First-principles data

ZnTaN2 in P4/mmm by PBEsol -> N(E) within ~0.2 eV of EF 0.202 states/eV per atom, average electron speed at the Fermi level 8.242 10⁵ m/s, Hill-averaged shear modulus GH 129.4 GPa, Young's modulus (Voigt–Reuss–Hill average) 337.7 GPa, C11 462.8 GPa, C12 207.3 GPa
Cu3Au-type PtCu3 by OFR2 -> N(E) within ~0.2 eV of EF 0.468 states/eV per atom
Nb3Te2 in #139, -2% (001) biaxial strain by HSE06+D3(BJ) -> N(E) within ~0.2 eV of EF 0.441 states/eV per atom, elastic strain energy 17.43 meV/atom, mean in-plane stress σ∥ (positive = tensile) -6.399 GPa
Hf4RuAlC2 in P-6m2 by LDA -> N(E) within ~0.2 eV of EF 0.535 states/eV per atom
CuBiTe in Pmn21 by r²SCAN (remark: doubtful) -> N(E) within ~0.2 eV of EF 0.302 states/eV per atom
ordered SrZn0.5Cd1.5AlSi in #5 by PBEsol -> N(E) within ~0.2 eV of EF 0.247 states/eV per atom
Zn3AgLa2 in #187 by HSE06 -> N(E) within ~0.2 eV of EF 0.853 states/eV per atom
CaAg5 in P6/mmm by WC -> N(E) within ~0.2 eV of EF 0.393 states/eV per atom